Computed values

Cu1 Nd1 Ni4 [Cmmm, no. 65] / DFT-PBEsol / enthalpy of formation -0.24 eV/atom
ZrTaGaC [P3m1] / DFT (r2SCAN) / enthalpy of formation -0.75 eV/atom
C1 Co4 P1 [Fddd, no. 70] / DFT (r2SCAN) (remark: doubtful: it includes the strain energy of another functional's geometry) / enthalpy of formation -0.01 eV/atom
AuRhGeS4 [Imma] / SCAN (remark: doubtful: it includes the strain energy of another functional's geometry) / enthalpy of formation -0.45 eV/atom
CsTaBr6 [C2/m] / PET-OMat-S (machine-learned potential) / enthalpy of formation -1.36 eV/atom
AgCr4MnSe8 [F-43m] / SCAN+rVV10 (remark: doubtful: it includes the strain energy of another functional's geometry) / enthalpy of formation -0.72 eV/atom
Ac2 Bi1 Li4 Na2 Sb3 [Cm, no. 8] / hybrid DFT (HSE06) / enthalpy of formation -0.95 eV/atom
La4PtO8 [Cmmm] / DFT (r2SCAN) / enthalpy of formation -2.98 eV/atom
Ba1 Fe1 La1 O6 Ti1 [I-4, no. 82] / DFT (r2SCAN) (remark: not the ground state) / enthalpy of formation -3.10 eV/atom
L12 NbAl3 / PET-OMAD-S (machine-learned potential) / enthalpy of formation -0.25 eV/atom; vs lab value: NbAl3 (I4/mmm): formation enthalpy = -28.4 kcal/mol (298 K)
Hf2FeSi [Amm2] / MACE-MPA-0 (machine-learned potential) / enthalpy of formation -0.57 eV/atom
C2 Co1 La1 [P41, no. 76] / optPBE-vdW (remark: doubtful: it includes the strain energy of another functional's geometry) / enthalpy of formation -0.41 eV/atom